Simulation summary

Calculations on Ca2AlTaO6 (space group Fm-3m, #225) with DFT-HSE06 yield a theoretical min. direct gap of 5.192 eV. Calculations on InAl3AsSb3 (space group Cm, #8) (pressurized to 3 GPa) with WC yield a theoretical min. direct gap of 0.543 eV. With DFT-HSE06, we obtain for zincblende cadmium selenide (uniaxial strain ε = -1.5% along [111]) a theoretical min. direct gap of 1.463 eV. Measurements on unstrained CdSe (sphalerite, F-43m) find a band gap of 1.7 eV (300 K, direct). Calculations on In2AlN3 (space group I-4m2, #119) with GW (G0W0@r2SCAN) yield a theoretical min. direct gap of 1.417 eV. Calculations on HgZnSSe (space group P3m1, #156) ((0001) in-plane biaxial strain of +1%) with ωB97X yield a theoretical min. direct gap of 5.006 eV. Calculations on SrWS4 (space group I41/a, #88) with DFT-HSE06 yield a theoretical min. direct gap of 2.096 eV. Calculations on HfSi2GeO8 (space group Cmm2, #35) with DFT-r2SCAN yield a theoretical min. direct gap of 3.433 eV. With evGW@r2SCAN, we obtain for NaAlAsH (space group P63mc, #186) ([11-20] axis strained by +2%, remaining dimensions unchanged) a theoretical min. direct gap of 4.005 eV. With r2SCAN50, we obtain for LiYRhBi (space group F-43m, #216) a theoretical min. direct gap of 2.131 eV. With r2SCAN+D4, we obtain for Bi2TeO6 (space group Ccce) a theoretical min. direct gap of 2.242 eV. With MGGAC, we obtain for MgZn3S3Se (space group Amm2) (-2% biaxial strain in the (001) plane) a theoretical min. direct gap of 3.171 eV. Calculations on Tl2Ga2S3Te (space group P3m1) (at 1 GPa) with HISS yield a theoretical min. direct gap of 0.921 eV. With DD-RSH-CAM, we obtain for Sr2Ag2AsPO8 (space group Amm2, #38) (uniaxial strain ε = +1% along [010]) a theoretical min. direct gap of 6.282 eV. With DD-RSH-CAM, we obtain for Sn2Pb2S2TeSe (space group Pm) (-1.2% uniaxial strain along [100]) a theoretical min. direct gap of 1.147 eV. Calculations on Ca4P2ClBr (space group P2/m, #10) (in the Sr4P2ClBr lattice) with DSH yield a theoretical min. direct gap of 3.060 eV. With CAM-B3LYP+SOC, we obtain for Na2GeTeO6 (space group R-3, #148) a theoretical min. direct gap of 5.662 eV, a shear modulus (VRH average) of 96.59 GPa, an E_Hill of 247.3 GPa, a C11 of 356.7 GPa, a C12 of 123.4 GPa and a C13 of 99.27 GPa. Calculations on KHS (potassium hydrogen sulfide) (space group P21/m, #11) with DFT-HSE06 yield a theoretical min. direct gap of 4.390 eV. Calculations on In3AlAsSb3 (space group Amm2, #38) with HSE12s yield a theoretical min. direct gap of 0.415 eV and a harmonic mean of the directional hole effective masses of 0.085 m0. With DFT-HSE06, we obtain for RbCdGaBr6 (space group P312, #149) (in the RbCdInBr6 lattice) a theoretical min. direct gap of 3.588 eV. With DFT-r2SCAN, we obtain for Ga2Al3As5 (space group Cm) (-2.4% uniaxial strain along [100], other dimensions held) a theoretical min. direct gap of 1.891 eV. Calculations on HgZn7S4Se4 (space group P3m1, #156) with MN12-SX yield a theoretical min. direct gap of 1.188 eV. Calculations on RbBa2AgBr6 (space group R3) with DFT-HSE06 yield a theoretical min. direct gap of 4.546 eV. With DFT-HSE06, we obtain for PbSnSe2 (space group R3m, #160) a theoretical min. direct gap of 1.333 eV. Calculations on In2TeSe (space group Cm) (+1% uniaxial strain along [010]) with GLLB-SC yield a theoretical min. direct gap of 1.372 eV. With DSH, we obtain for Y2S3 (yttrium(III) sulfide) (space group P-3m1, #164) a theoretical min. direct gap of 3.409 eV. When Y2S3 (monoclinic, P21/m) is measured, the band gap is 2.58 eV. With LAK, we obtain for HgZnTe2 (space group P-4m2) a theoretical min. direct gap of 0.487 eV. With r2SCANh, we obtain for Pb3Sn3SeS5 (space group Cm, #8) ((100) in-plane biaxial strain of -0.75%) a theoretical min. direct gap of 1.286 eV. With DFT-PBEsol, we obtain for CaH4O2BrCl (space group Cm, #8) (in the SrH4O2BrCl lattice) a theoretical min. direct gap of 4.741 eV. Calculations on CuAlSTe (space group I212121, #24) with DFT-r2SCAN yield a theoretical min. direct gap of 1.178 eV. With DFT-HSE06, we obtain for CsHf2N3 (space group P-3m1, #164) a theoretical min. direct gap of 2.786 eV. Calculations on CaLaZnNbO6 (space group P1, #1) with DFT-HSE06 yield a theoretical min. direct gap of 5.097 eV. Calculations on BaHfP2O8 (space group P-3m1, #164) with revPBE0 yield a theoretical min. direct gap of 7.142 eV.